pyrochlore yttrium pyrogermanate (Fd-3m, #227), gallium-on-germanium substitution, 1 in 8; PET-OMat-S+D3(BJ) (machine-learned potential); substitution energy: 0.97 eV